RbCa2Cl5 (space group Immm, #71)
functional: r²SCAN
remark: without LO-TO splitting
highest phonon wavenumber at q = 0 (without LO–TO splitting): 256 cm-1

SbGaF6 (space group R-3, #148)
functional: GGA-PBEsol
formation energy per atom: -2.43 eV per atom

Pb3HgS2Te2 (space group P3m1, #156)
functional: GGA-PBEsol
remark: without LO-TO splitting
highest phonon wavenumber at q = 0 (without LO–TO splitting): 221 cm-1

A15 trivanadium silicide, uniaxial strain ∥ [111]: +1.6%, transverse dimensions constant
functional: AM05
N(E) within ~0.2 eV of E_F: 1.520 states/eV per atom
E_strained − E_unstrained: 2.419 meV per atom
applied uniaxial stress (σ > 0 for tension): 4.328 GPa

ZnNi2V2O8 (space group Cmce, #64)
functional: r²SCAN+rVV10
magnetization M: 0.31 Bohr magnetons per atom

Zn2C (space group P6_3/mmc, #194)
functional: PBEsol+D3(BJ)
formation energy per atom: 1.02 eV per atom

BaFeSO (space group P2_1/m, #11)
functional: r²SCAN
volume per atom: 19.7 Å^3/atom

La3As2Sb (space group P-3m1, #164)
functional: HSE
formation energy per atom: -1.70 eV per atom